DFT results

Calculations on P42/mnm MoO2(001) on P213 RuSi(100) with r2SCAN+rVV10 with HSE06 band edges (remark: this method failed a lab check: a barrier's change between two metals on one substrate) yield a Schottky barrier to the conduction band of 0.42 eV and a Schottky barrier to the valence band of 0.28 eV. Calculations on the Td-WTe2 (001)/orthorhombic AlGaN2 (010) [wurtzite (10-10)] contact with r2SCAN+rVV10 with HSE06 band edges (remark: this method failed a lab check: a barrier's change between two metals on one substrate) yield a Schottky barrier to the conduction band of 2.31 eV and a Schottky barrier to the valence band of 2.08 eV. Calculations on an a-Zr0.6Ge0.4O2/3C-SiC stack with r2SCAN with hybrid band edges (remark: a learned potential made the glass; this method failed its lab check) yield a conduction band offset of Zr0.6Ge0.4O2 with respect to 3C-SiC of 1.628 eV and a valence band offset of 3C-SiC with respect to Zr0.6Ge0.4O2 of 2.273 eV. Calculations on the tetragonal Zr2Ni (110)/cubic LiBr (100) contact with r2SCAN+rVV10 with HSE06 band edges (remark: this method failed a lab check: a barrier's change between two metals on one substrate) yield a Schottky barrier to the conduction band of 2.15 eV and a Schottky barrier to the valence band of 3.98 eV.